{"formula": "Au₂Sc", "sg": "I4/mmm, tetragonal", "xc": "WC", "calculated E_g [eV]": 0.00}
{"formula": "ordered In₀.₅GaAl₀.₅O₃", "sg": "Cm, monoclinic", "case": "+2% (010) biaxial strain", "xc": "DFT-PBE", "calculated E_g [eV]": 1.90}
{"formula": "ReWS₄", "sg": "P6̄m2, hexagonal", "case": "under 1.5 GPa", "xc": "DFT-r2SCAN", "calculated E_g [eV]": 0.00}
{"formula": "ordered In₀.₇₅Ga₀.₂₅Se₀.₅S₀.₅", "sg": "P3m1, trigonal", "case": "+3% (0001) biaxial strain", "xc": "DFT-HSE06", "remark": "doubtful: the step to a band edge, which was taken from another method's bands, may not hold here", "calculated E_g [eV]": 0.73}